With r²SCAN+rVV10, we obtain for the reaction Si-N + H2O → Si-OH + H-N of one molecule with one Si-N bond in hydrogenated amorphous silicon nitride (a-SiN:H, 20 at.% H, Si₄₄N₆₂H₂₆ supercell) (at one 1.71 Å bond picked as typical, with the attacked Si bonded to 4 N, and the leaving N to 3 Si at angles of 111° and 131° to the bond) (remark: the glass is a bond-switching model; other bonds change too; the attacked bond doesn't fully break) a ΔZPE‡ relative to the separated gas molecule and glass host of 0.02 eV and a ZPE correction to ΔE_rxn (relative to the separated gas molecule and glass) of 0.15 eV.

Calculations on the reaction Hf-O + NH3 → Hf-NH2 + H-O of one molecule with one Hf-O bond in amorphous HfO2 (at one 3.55 Å bond picked for a low transition state, with the attacked Hf bonded to 6 O, and the leaving O to 3 Hf at angles of 85°, 95° and 126° to the bond) with r²SCAN+rVV10 (remark: a learned potential made the glass; other bonds change too; the attacked bond doesn't fully break; counted from a lower form of the glass) yield a ΔZPE‡ relative to the separated gas molecule and glass host of 0.00 eV and a ZPE correction to ΔE_rxn (relative to the separated gas molecule and glass) of 0.12 eV.

With r²SCAN+rVV10, we obtain for the reaction Na-O + H2O → Na-OH + H-O of one molecule with one Na-O bond in amorphous-phase Na₂Si₂O₅ (at one 2.23 Å bond picked as typical, with the attacked Na bonded to 5 O, and the leaving O to 1 Si and 3 Na at angles of 97°, 97° and 134° to the bond) (remark: a learned potential made the glass; other bonds change too; the attacked bond doesn't fully break) a ΔZPE‡ relative to the separated gas molecule and glass host of 0.07 eV and a ZPE correction to ΔE_rxn (relative to the separated gas molecule and glass) of 0.07 eV.

Calculations on the reaction Si-N + H2O → Si-OH + H-N of one molecule with one Si-N bond in amorphous SiOCN with 11% H (modelled as Si40O40N18C10H14) (at one 1.73 Å bond picked as typical, with the attacked Si bonded to 2 O, 1 N and 1 C, and the leaving N to 3 Si at angles of 116° and 118° to the bond) with r²SCAN+rVV10 (remark: the glass is a bond-switching model; the attacked bond doesn't fully break; a higher saddle may lie on the way) yield a ΔZPE‡ relative to the separated gas molecule and glass host of 0.01 eV.

Calculations on the reaction Ga(CH3)3(g) + H* → Ga(CH3)2* + CH4(g) (exchange with a surface group; the molecule's C atom bonds to the surface group's H atom, and the rest of the molecule stays on the surface) at a surface N adatom on GaN(0001) 2×2 (N adatoms, H-covered) (1.05 nm² cell) with r²SCAN+rVV10 yield a ZPE(TS) − ZPE(separated reactants) of -0.08 eV and a ΔZPE of reaction (separated reactants → separated products) of 0.00 eV.

With r²SCAN+rVV10, we obtain for the reaction Si-Si + H2O → Si-OH + H-Si of one molecule with one Si-Si bond in silicon (amorphous, hydrogenated, 10 at.% H, cell formula H₁₂Si₁₀₈) (at one 2.35 Å bond picked as typical, with the attacked Si bonded to 4 Si, and the leaving Si to 4 Si at angles of 98°, 100° and 102° to the bond) (remark: a learned potential made the glass; other bonds change too; some cells of the glass have a lower form; the highest of 3 saddles) a ΔZPE‡ relative to the separated gas molecule and glass host of -0.10 eV.

Calculations on the reaction Si-N + CH3OH → Si-OCH3 + H-N of one molecule with one Si-N bond in a-SiCN:H with 39 at.% H (modeled as Si₃₆N₂₂C₂₈H₅₄) (at one 1.72 Å bond picked as typical, with the attacked Si bonded to 2 N and 2 C, and the leaving N to 3 Si at angles of 113° and 121° to the bond) with r²SCAN+rVV10 (remark: the glass is a bond-switching model; the attacked bond doesn't fully break) yield a ΔZPE‡ relative to the separated gas molecule and glass host of -0.05 eV and a ZPE correction to ΔE_rxn (relative to the separated gas molecule and glass) of 0.06 eV.

Calculations on the reaction SiH3CH3(g) → SiH2CH3* + H* (dissociative adsorption) at the two atoms of the upper terrace's last dimer (bare Si and bare Si) on clean Si(001)-2×1 with rebonded SB steps (4.73 nm² cell) with r²SCAN+rVV10 (remark: the steps were kept buckled, though a level form with spins is lower in some methods) yield a ZPE(TS) − ZPE(separated reactants) of 0.01 eV and a zero-point vibrational contribution to the energy of reaction, with the separated reactants as the zero of energy and the product as the final state of 0.05 eV.

Calculations on the etch step PF3(g) → F (on 3 Sr and 1 Ti) + PF2 (on 1 O and 2 Sr) (PF3 breaking its P-F bond) on clean SrO-terminated (001) surface of tetragonal SrTiO₃ (1.21 nm² cell) with r²SCAN+rVV10 (remark: the saddle covers only a later part of the step; the saddle may be that of another motion) yield a ΔZPE of the transition state relative to the separated reactants of 0.02 eV.

With r²SCAN+rVV10, we obtain for the reaction Si-O + HBr → Si-Br + H-O of one molecule with one Si-O bond in organosilicate glass (SiCOH) with two methyl groups to three Si (modelled as Si27C18O45H54) (at one 1.65 Å bond picked for a low transition state, with the attacked Si bonded to 3 O and 1 C, and the leaving O to 2 Si at an angle of 127° to the bond) (remark: the glass is a bond-switching model; rough, as the saddle's unstable mode wasn't resolved) a ΔZPE‡ relative to the separated gas molecule and glass host of 0.12 eV.

Calculations on the reaction Ti-O + HF → Ti-F + H-O of one molecule with one Ti-O bond in amorphous-phase TiO₂ (at one 1.88 Å bond picked for a low transition state, with the attacked Ti bonded to 6 O, and the leaving O to 3 Ti at angles of 94° and 131° to the bond) with r²SCAN+rVV10 (remark: a learned potential made the glass; the attacked bond doesn't fully break; a higher saddle may lie on the way) yield a ΔZPE‡ relative to the separated gas molecule and glass host of 0.01 eV.

With r²SCAN+rVV10, we obtain for the reaction Si-O + HCl → Si-Cl + H-O of one molecule with one Si-O bond in Si₂₂C₂₂O₃₃H₆₆ supercell representing low-k OSG (SiCOH) with one terminal methyl per Si (at one 1.64 Å bond picked for a low transition state, with the attacked Si bonded to O at 1.62, O at 1.64, O at 1.65 and C at 1.84 Å, and the leaving O to 2 Si at an angle of 127° to the bond) (remark: the glass is a bond-switching model; rough, as the saddle's unstable mode wasn't resolved) a ΔZPE‡ relative to the separated gas molecule and glass host of 0.11 eV.

With r²SCAN+rVV10, we obtain for the reaction SiH2(g) + CH3* → CH2(SiH3)* (insertion in a surface bond) at a surface Si atom at a step's edge on otherwise H-terminated 4H-SiC(000-1) with bilayer steps (a neighbouring Si bears H, 2.62 nm² cell) (remark: a structure isn't fully relaxed) a ZPE(TS) − ZPE(separated reactants) of 0.02 eV, a zero-point energy correction to the adsorption energy before reaction of 0.08 eV and a zero-point vibrational contribution to the energy of reaction, with the separated reactants as the zero of energy and the product as the final state of 0.11 eV.

With r²SCAN+rVV10, we obtain for the reaction Si-CH3 + H2 → Si-H + CH4 of one molecule with one Si-CH3 bond in Si₃₀C₁₀O₅₅H₃₀ supercell representing OSG (SiCOH) with 1 terminal methyl per 3 Si (at one 1.83 Å bond picked for a low transition state, with the attacked Si bonded to 3 O and 1 C, and the leaving C to 3 H and 1 Si at angles of 107°, 112° and 113° to the bond) (remark: the glass is a bond-switching model; other bonds change too) a ΔZPE‡ relative to the separated gas molecule and glass host of 0.13 eV.

Calculations on the reaction Ge-O + H2 → Ge-H + H-O of one molecule with one Ge-O bond in amorphous GeO2 (at one 1.74 Å bond picked as typical, with the attacked Ge bonded to 4 O, and the leaving O to 2 Ge at an angle of 126° to the bond) with r²SCAN+rVV10 (remark: a learned potential made the glass; reducing the cations instead may be far more favourable) yield a ΔZPE‡ relative to the separated gas molecule and glass host of 0.10 eV and a ZPE correction to ΔE_rxn (relative to the separated gas molecule and glass) of 0.25 eV.

Calculations on the reaction Si-O + HF → Si-F + H-O of one molecule with one Si-O bond in a-SiO_x with x = 1.75 (simulation cell: Si₄₀O₇₀) (at one 1.63 Å bond picked as typical, with the attacked Si bonded to 3 O and 1 Si, and the leaving O to 2 Si at an angle of 147° to the bond) with r²SCAN+rVV10 (remark: the glass is a bond-switching model; the attacked bond doesn't fully break) yield a ΔZPE‡ relative to the separated gas molecule and glass host of 0.03 eV and a ZPE correction to ΔE_rxn (relative to the separated gas molecule and glass) of 0.10 eV.

Calculations on the reaction O-Co(C5H5)* + H2O → O-Co(OH)* + CpH (co-reactant's ligand exchange; following O-H* + CoCp2 → O-Co(C5H5)* + CpH; the grafted Co is bonded to one O and one OH of the surface) on α-cristobalite SiO₂(101) with 4.9 single Si-OH groups per nm² (1.63 nm² cell) with r²SCAN+rVV10 (remark: the reference surface isn't in its lowest form; the reference surface relaxed to a lower form) yield a ZPE(TS) − ZPE(separated reactants) of -0.03 eV and a ΔZPE of reaction (separated reactants → separated products) of 0.02 eV.

With r²SCAN+rVV10, we obtain for the reaction Si-O + H2O → Si-OH + H-O of one molecule with one Si-O bond in a-SiO_x with x = 1.5 (simulation cell: Si₄₄O₆₆) (at one 1.64 Å bond picked as typical, with the attacked Si bonded to 4 O, and the leaving O to 2 Si at an angle of 124° to the bond) (remark: the glass is a bond-switching model; the highest of 2 saddles; a higher saddle may lie on the way) a ΔZPE‡ relative to the separated gas molecule and glass host of -0.01 eV.

With r²SCAN+rVV10, we obtain for the reaction Al-O + H2O → Al-OH + H-O of one molecule with one Al-O bond in amorphous-phase MgAl₂O₄ (at one 1.78 Å bond picked as typical, with the attacked Al bonded to 4 O, and the leaving O to 3 Al at angles of 112° and 117° to the bond) (remark: a learned potential made the glass; other bonds change too; rough, as the saddle's unstable mode wasn't resolved; the attacked bond doesn't fully break; a higher saddle may lie on the way) a ΔZPE‡ relative to the separated gas molecule and glass host of 0.09 eV.

Calculations on the reaction Hf(NEtMe)4 → Hf(NEtMe)3* + NEtMe* (dissociative adsorption) on monoclinic-phase ZrO₂(-111) with no adsorbates (1.33 nm² cell) with r²SCAN+rVV10 (remark: crowded by its periodic images) yield a ZPE(TS) − ZPE(separated reactants) of 0.03 eV.

With r²SCAN+rVV10, we obtain for the reaction In-O + H2O → In-OH + H-O of one molecule with one In-O bond in amorphous-phase In₂O₃ (at one 2.02 Å bond picked for a low transition state, with the attacked In bonded to 6 O, and the leaving O to 3 In at angles of 98° and 138° to the bond) (remark: a learned potential made the glass; other bonds change too; rough, as the saddle's unstable mode wasn't resolved; the attacked bond doesn't fully break) a ΔZPE‡ relative to the separated gas molecule and glass host of 0.09 eV.

Calculations on the reaction Al-O + H2O → Al-OH + H-O of one molecule with one Al-O bond in amorphous-phase Al₂O₃ (at one 1.95 Å bond picked as typical, with the attacked Al bonded to 5 O, and the leaving O to 3 Al at angles of 98° and 121° to the bond) with r²SCAN+rVV10 (remark: a learned potential made the glass; other bonds change too; rough, as the saddle's unstable mode wasn't resolved; includes a lasting rearrangement of the glass) yield a ΔZPE‡ relative to the separated gas molecule and glass host of 0.10 eV.

With r²SCAN+rVV10, we obtain for the ligand transfer F* + TiCl4 → Cl* + TiFCl3, which hands Cl to a top Al atom (originally bonded to 5 F) on (11-20) surface of α-AlF₃ (1.39 nm² cell) a ΔZPE of the transition state relative to the separated reactants of 0.04 eV and a ΔZPE of reaction (separated reactants → separated products) of -0.01 eV.

Calculations on the reaction Zr-O + H2O → Zr-OH + H-O of one molecule with one Zr-O bond in amorphous-phase ZrSiO₄ (at one 2.02 Å bond picked for a low product, with the attacked Zr bonded to 6 O, and the leaving O to 3 Zr at angles of 92° and 159° to the bond) with r²SCAN+rVV10 (remark: a learned potential made the glass; other bonds change too; rough, as the saddle's unstable mode wasn't resolved; the attacked bond doesn't fully break; a higher saddle may lie on the way) yield a ΔZPE‡ relative to the separated gas molecule and glass host of 0.11 eV.